Computed values

orthorhombic GaPSZn in Pmn2₁ was studied in r2SCAN, where its computed E_g equals 2.37 eV.
a tetragonal HfO₆Sn₂(110) slab in P4₂/mnm was studied in r2SCAN, where its surface energy per unit area equals 1.27 J/m².
Within r2SCAN, tetragonal CaGd₃N₈Y₄ in I4/mmm is found to have an average volume per atom of 15.0 Å3/atom.
Within r2SCAN, orthorhombic Mo₃ReTi₃ in Pnma is found to have a computed E_g of 0.00 eV.